[ωB97X-D3(BJ)] gas-phase reaction of Ir(acac)(CO)₂ with BCl₃ to give IrCl(CO)₂ and BCl₂OC(CH₃)(CHC(CH₃)(O)) by ligand exchange, acac: acetylacetonate: entropy of the singlet transition state for step 1 of 2 relative to the separated reactants at 298 K and 1 bar = -179.8 J/(mol K), ZPE correction to the TS enthalpy relative to the isolated reactants (singlet surface, step 1 of 2) = 2.5 kJ mol⁻¹